Calculated properties

Formula  Symmetry  System  Method  Result
rocksalt indium mononitride  -  -  r2SCAN  unit-cell parameter a 4.662 Å
bismuth cobaltate (BiCoO3)  Pnma  -  HSE06  unit-cell parameter a 5.407 Å; b-axis length 7.527 Å; c 5.292 Å; crystallographic density Dx 9.743 g/cc; mean nearest-neighbour (NN) spacing 2.008 Å; minimum interatomic distance 1.927 Å
V4Mo3  R-3m  Mn substituting for V (site 1 of 2), 1 in 16  r2SCAN  unit-cell parameter a 4.275 Å; c 18.66 Å; average bond length at the dopant site (14 nearest neighbors) 2.789 Å; change in cell volume per atom -0.647 %
PdCu3N  Pm-3m  Pt substituting for Pd, 1 in 8  r2SCAN  unit-cell parameter a 3.844 Å; average bond length at the dopant site (12 nearest neighbors) 2.707 Å; change in cell volume per atom 0.050 %